First-principles data

We ran RPA@r²SCAN on H2AlCoO4 in Cm and found that its formation energy referenced to the Cmc21 phases of HCoO2 and HAlO2 is 6.463 meV per atom.